InGaZnO4 in the amorphous state, O atom (bonded to 1 In, 1 Ga and 2 Zn; 3.27 Å from the defect) at interstitial H (charge -1; as H on metal; nearest metals In at 1.9 Å, In at 1.9 Å, Ga at 2.8 Å, Ga at 2.8 Å and Zn at 3.2 Å)
functional: HSE06 on r2SCAN geometries
remark: such values missed their lab check; a learned potential made the glass; usually not the lowest form at this charge; includes a lasting rearrangement of the glass
¹⁷O quadrupole coupling constant (C_Q): 4.69 MHz